Simulation summary

Calculations on Cl substituting for O (next to 1 Nb) in NbZrO$_4$F (space group No. 17) (1 out of 16) with r2SCAN+D3(BJ)-ATM (remark: doubtful) yield a net spin magnetization integrated over the cell of 0.333 μB and a maximum local spin moment of 0.078 μB.

Calculations on a neutral As vacancy in In3AlP3As (space group Pmm2) (32-atom cell) with rev-vdW-DF2 (remark: doubtful: the moment doesn't fit the electron count, so bands are partly filled on this k-mesh) yield a net spin magnetization integrated over the cell of 0.719 μB and a maximum local spin moment of 0.055 μB.

With PBEsol, we obtain for F substituting for O (site 4 of 4) in RuBaO$_4$ (space group No. 14) (1 out of 16) a net spin magnetization integrated over the cell of 7 μB and a maximum local spin moment of 0.855 μB.

With PBEsol, we obtain for Ni substituting for Mn in barium manganese fluoride (BaMnF$_4$) (space group No. 36) (1 out of 4) (remark: not the ground state) a net spin magnetization integrated over the cell of 17 μB and a maximum local spin moment of 4.286 μB.

With PBEsol, we obtain for Li substituting for Na in NaLa2RuO6 (space group P21/c) (1 in 4) (remark: not the ground state) a net spin magnetization integrated over the cell of 12 μB and a maximum local spin moment of 1.608 μB.

Calculations on the neutral Cs vacancy in AgRbCsSb (space group No. 11) (32-site supercell) with PBEsol+D3(BJ) yield a net spin magnetization integrated over the cell of 0.925 μB and a maximum local spin moment of 0.049 μB.

With PBEsol, we obtain for the neutral Ba vacancy (site 2 of 2) in BaSb (space group No. 189) (36-site supercell) (remark: doubtful) a net spin magnetization integrated over the cell of 0.268 μB and a maximum local spin moment of 0.069 μB.

With PBEsol, we obtain for Zn substituting for Sc in wolframite-type scandium tantalate (1 out of 4) a net spin magnetization integrated over the cell of 0.999 μB and a maximum local spin moment of 0.104 μB.

With GAM, we obtain for Ga substituting for C in CN (space group No. 58) (1 out of 32) a net spin magnetization integrated over the cell of 0.926 μB and a maximum local spin moment of 0.163 μB.

With AM05, we obtain for the neutral Nb vacancy (4-fold site) in Nb$_2$TiMgO$_8$ (space group No. 5) (24-site supercell) a net spin magnetization integrated over the cell of 5 μB and a maximum local spin moment of 0.985 μB.

Calculations on Al substituting for Ge in YMnGeO5 (space group P-1) (1 in 4) with SOGGA11 yield a net spin magnetization integrated over the cell of 1 μB and a maximum local spin moment of 3.484 μB.

With HLE16, we obtain for the neutral Ge vacancy (next to 2 Ge and 2 Si) in SiGe (space group No. 115) (64-site supercell) (remark: doubtful) a net spin magnetization integrated over the cell of 2.001 μB.

With r2SCAN+D3(BJ), we obtain for Y substituting for Ti in ramsdellite titania (space group No. 62) (1 out of 8) a net spin magnetization integrated over the cell of 1 μB and a maximum local spin moment of 0.747 μB.

Calculations on Re substituting for Sr in infinite-layer SrCuO2 (space group P4/mmm) (1 in 8) with HSE12 (remark: doubtful) yield a net spin magnetization integrated over the cell of 3 μB.

Calculations on vanadium substituting for Zr in Nb$_3$ZrO$_6$ (space group No. 148) (1 out of 4) with r²SCAN (remark: doubtful: the moment doesn't fit the electron count, so bands are partly filled on this k-mesh) yield a net spin magnetization integrated over the cell of 1.222 μB and a maximum local spin moment of 1.537 μB.

Calculations on S substituting for Cl in Ba4As2ClI (space group P2/m) (1 in 4) with PBEsol yield a net spin magnetization integrated over the cell of 0.999 μB and a maximum local spin moment of 0.238 μB.

With PBEsol, we obtain for Ga substituting for vanadium in VNbO$_5$ (space group No. 62) (1 out of 4) (remark: doubtful: the cell isn't fully relaxed) a net spin magnetization integrated over the cell of 1.559 μB and a maximum local spin moment of 0.230 μB.

Calculations on the neutral Ge vacancy in Y$_2$MgGeO$_6$ (space group No. 148) (40-site supercell) with PBEsol+SOC yield a net spin magnetization integrated over the cell of 3.999 μB, a maximum local spin moment of 0.413 μB and a maximum absolute site-resolved orbital moment m$_{orb}$ of 0.004 μB.

Calculations on Ge substituting for As (site 4 of 6) in Al$_4$InBAs$_6$ (space group No. 156) (1 out of 24) with PBEsol (remark: doubtful: the moment doesn't fit the electron count, so bands are partly filled on this k-mesh) yield a net spin magnetization integrated over the cell of 0.586 μB and a maximum local spin moment of 0.034 μB.

Calculations on a neutral Sc antisite on the In site (site 1 of 2) in CrIn$_2$ScS$_6$ (space group No. 146) (40-site supercell) with r²SCAN yield a net spin magnetization integrated over the cell of 12 μB and a maximum local spin moment of 2.867 μB.

Calculations on the neutral O vacancy (site 8 of 12) in V$_5$O$_{12}$ (space group No. 1) (34-site supercell) with r²SCAN yield a net spin magnetization integrated over the cell of 4 μB and a maximum local spin moment of 0.765 μB.

Calculations on In substituting for Pb in SbPbF$_7$ (space group No. 2) (1 out of 4) with r2SCAN+rVV10 yield a net spin magnetization integrated over the cell of 1 μB and a maximum local spin moment of 0.226 μB.

With PBEsol, we obtain for S substituting for O (site 3 of 3) in Ti$_2$FeKO$_6$ (space group No. 15) (1 out of 24) (remark: not the ground state) a net spin magnetization integrated over the cell of 20 μB and a maximum local spin moment of 3.588 μB.

Calculations on a neutral Te antisite on the Pd site (site 1 of 5) in Pd$_{14}$CrTe (space group No. 123) (32-site supercell) with PBEsol (remark: doubtful) yield a net spin magnetization integrated over the cell of 5.443 μB.

Calculations on the neutral K vacancy in potassium hexafluoropalladate(IV) (K$_2$PdF$_6$) (space group No. 164) (27-site supercell) with AM05 yield a net spin magnetization integrated over the cell of 0.996 μB and a maximum local spin moment of 0.134 μB.

With revTPSS, we obtain for N substituting for O (2-fold site) in FeCsS$_2$O$_8$ (space group No. 147) (12.5% N-doped) (remark: not the ground state) a net spin magnetization integrated over the cell of 4 μB and a maximum local spin moment of 3.333 μB.

Calculations on the neutral In vacancy in InBa$_3$S$_4$Cl (space group No. 140) (36-site supercell) with EV93 yield a net spin magnetization integrated over the cell of 1.036 μB and a maximum local spin moment of 0.278 μB.

With r²SCAN, we obtain for I substituting for Se (site 1 of 3) in Cs$_2$GeSe$_3$ (space group No. 12) (1 out of 18) a net spin magnetization integrated over the cell of 1 μB and a maximum local spin moment of 0.125 μB.

Calculations on In substituting for Zn (next to 4 S) in Zn$_3$S$_2$Se (space group No. 119) (1 out of 15) with r2SCAN+D3(BJ)-ATM yield a net spin magnetization integrated over the cell of 0.926 μB and a maximum local spin moment of 0.232 μB.

With LDA, we obtain for Ta substituting for Cu in rhombohedral CuScO$_2$ (1 out of 7) a net spin magnetization integrated over the cell of 1.999 μB and a maximum local spin moment of 0.835 μB.

Calculations on Br substituting for C in beta-silicon carbide (6.25% Br-doped) with PBEsol (remark: doubtful) yield a net spin magnetization integrated over the cell of 0.176 μB and a maximum local spin moment of 0.004 μB.

Calculations on Sn substituting for In in GaInLi$_2$S$_4$ (space group No. 82) (1 out of 4) with r2SCAN+D3(BJ)-ATM (remark: doubtful: the moment doesn't fit the electron count, so bands are partly filled on this k-mesh) yield a net spin magnetization integrated over the cell of 0.873 μB and a maximum local spin moment of 0.172 μB.